First-principles data

compound & symmetry & method & calculated VBM–CBM gap [eV] \\
\hline
GdNHBr & #186 & hybrid DFT (HSE06) & 5.18 \\